When Nb2C in P-3m1 is calculated with r2SCAN, the rms displacement along one axis at 298 K (Nb) is 0.053 Å and the rms displacement along one axis at 298 K (C) is 0.061 Å. We ran r2SCAN + SOC on CaAl2Te4 in P4/nbm and found that its undoped Seebeck coefficient (900 K) is -417 μV/K. When MgCdGe2As4 in I-4 is calculated with r2SCAN+rVV10, the highest mode slope is 7.9 cm-1/GPa, the highest mode Gruneisen parameter is 1.65, the least Gruneisen parameter of modes from 50 cm-1 is -2.2 and the bulk modulus is 63 GPa. When electrons as charge carriers in Zn2InGaO5 in P63/mmc is calculated with r2SCAN + SOC, the Seebeck coefficient at 900 K (doping 1e+18 per cm³) is -458 μV/K, the Seebeck coefficient at 900 K (doping 1e+19 per cm³) is -266 μV/K and the Seebeck coefficient at 900 K (doping 1e+20 per cm³) is -106 μV/K. We ran r2SCAN on InTe2O5F in C2221 and found that its energy above hull is 0.0 meV/atom, its cohesive energy is 3.94 eV/atom, its density is 5.86 g/cm³ and its formation energy with spin-orbit coupling is -1.485 eV/atom. We ran r2SCAN on SrB5O7F3 in Cmc21 (remark: without LO-TO splitting) and found that its top optical phonon is 1460 cm⁻¹. We ran r2SCAN+U on TlMnF4 in C2/c and found that its net moment is 0.67 μB per atom. We ran r2SCAN+U on MgMnSiO4 in Pnma (at 600 K) and found that its lattice thermal conductivity is 3.2 W/(m K), its isotopically pure lattice thermal conductivity is 3.2 W/(m K), its lattice thermal conductivity in 100 nm grains is 2.8 W/(m K), its lattice thermal diffusivity is 0.96 mm²/s, its isochoric heat capacity is 3.35 MJ/(m³ K) and its heat capacity weighted anharmonic linewidth percent of frequency is 3.8. We ran r2SCAN on Zn3MnSe4 in P-43m (300 K) and found that its frequency below which heat is carried (50%) is 42 cm-1 and its frequency below which heat is carried (90%) is 97 cm-1. When valence-band holes in Cu2CdSnSe2S2 in C2 is calculated with r2SCAN + SOC (remark: The undoped crystal's own electrons and holes change the coefficient by 10 μV/K or more up to 10¹⁹ per cm³ at 300 K, up to 10²⁰ at 600 K and up to 10²⁰ at 900 K, and the second set's often at heavier doping and lower temperature too. Those values, of which some even have their sign reversed, hang on the gap, and on giving electrons and holes the same relaxation time. r2SCAN usually makes a gap too narrow. HSE06 gives these bands a gap of 0.83 eV), the Seebeck coefficient at 300 K (doping 1e+18 per cm³) is 69 μV/K, the Seebeck coefficient at 300 K (doping 1e+19 per cm³) is 375 μV/K, the Seebeck coefficient at 300 K (doping 1e+20 per cm³) is 207 μV/K and the Seebeck coefficient at 300 K (doping 1e+21 per cm³) is 68 μV/K. We ran r2SCAN on δ-MoN in P63mc and found that its nearest neighbours (Mo–N) is 2.13 Å. When C3H4KN7O in P21 is calculated with r2SCAN+rVV10 and r2SCAN, the elastic constant (C46) is 4.3 GPa.